When a Zn_Si-Co_i pair in silicon (total spin moment of 0 μB in the +1 charge state and 1 μB in the 0 charge state) is calculated with DD-r2SCAN (remark: may be a broken-symmetry spin state; the spin is unsure; such values missed their lab check), the ħω_eff, charge state q = +1, along the +1/0 configuration coordinate is 19 meV, the reorganisation energy λ for q = 0, starting at the q = +1 equilibrium geometry is 0.10 eV, the S_HR in charge state 0, from the geometry of charge state +1 is 4.5 and the ħω_eff, charge state q = 0, along the +1/0 configuration coordinate is 22 meV.

We ran harmonic transition-state theory on RPBE//rev-vdW-DF2 on CCHCHC(C)C* dissociation into CCHCHCC* and C* on Ir(211) with 3.7 preadsorbed O atoms per nm² (simulation cell of 1.09 nm² in the surface plane) (remark: the layer rearranges into a higher form than its reference, and a lower one may exist) and found that its base-10 logarithm of the forward reaction rate constant in s⁻¹ at 200 °C is -1.0, its base-10 logarithm of the forward reaction rate constant in s⁻¹ at 300 °C is 1.5, its base-10 logarithm of the forward reaction rate constant in s⁻¹ at 400 °C is 3.3 and its base-10 logarithm of the per-site reverse rate constant in s⁻¹ at 300 °C and unit coverages is -2.0.

We ran r2SCAN+rVV10//rev-vdW-DF2 on dissociation of adsorbed SiH4 into adsorbed SiH3 and adsorbed H on Ni-terminated δ-Ni2Si(100), axes ordered b < a < c, at a CH2CHCH2 precoverage of 2.9 nm⁻² (simulation cell of 1.05 nm² in the surface plane) (remark: not checked against measurements; the layer rearranges into a higher form than its reference, and a lower one may exist) and found that its reaction energy E_rxn, non-interacting separate adsorbates is -0.17 eV.

We ran DFT (r2SCAN) on an SnS-type monolayer of PbGeSSe (Ge and Se above, Pb and S below) (in a form that is relaxed from a start with the two planes slid opposite ways, and the metals close together between the chalcogens, on the polar form's lattice) (remark: not checked against measurements) and found that its E_tot w.r.t. the polar form is 332.07 meV per 4-atom cell.

When the gas-phase abstraction SiH(N(CH3)2)3 + CH3 → Si(N(CH3)2)3 + CH4 is calculated with r2SCAN-D4//ωB97X-D3(BJ), the molar reaction enthalpy Δ_rH at T = 298 K is -47.1 kJ mol⁻¹.

When a C atom (in C5H7O2; bonded to 3 H and C; one of 2 alike) of reacted acetylacetone (enol) (split into C5H7O2 (on La) and H (on O)) on hydroxylated hexagonal La2O3(0001) with a surface OH concentration of 10.0 × 10¹⁴ cm⁻² (0.83 nm⁻² coverage) is calculated with r2SCAN ΔSCF on r2SCAN+rVV10 geometries (remark: not checked against measurements; one of several forms of this termination; the surface is metastable, as it has a lower form; other products may be lower), the initial-state part of the C 1s shift (relative to C bonded to 3 H and C in gaseous Hacac, a mean over 2 such atoms) is -0.72 eV.

We ran DFT (r2SCAN) on TiAl in P4/mmm (L10 structure, in tension along [100], other stresses relaxed) (remark: run without spin, though a magnetic state lies lower at the highest stress) and found that its lateral strain ε_lat normal to the plane containing the load axis and [010] at 1% longitudinal tensile strain is -0.3 %, its lateral strain ε_lat normal to the plane containing the load axis and [010] at 2.5% longitudinal tensile strain is -0.7 %, its lateral strain ε_lat normal to the plane containing the load axis and [010] at 5% longitudinal tensile strain is -1.3 %, its lateral strain ε_lat normal to the plane containing the load axis and [010] at 7.5% longitudinal tensile strain is -1.8 %, its lateral strain ε_lat normal to the plane containing the load axis and [010] at 10% longitudinal tensile strain is -3.4 % and its lateral strain ε_lat normal to the plane containing the load axis and [010] at 12.5% longitudinal tensile strain is -5.2 %.

We ran CCSD(T)//ωB97X-D3(BJ) on gaseous Ta(NH2)5 (name: pentaamidotantalum) (remark: not checked against measurements) and found that its IE_v is 8.41 eV, its AIE is 7.68 eV, its EA (adiabatic) is 0.06 eV and its VDE of the anion is 0.52 eV.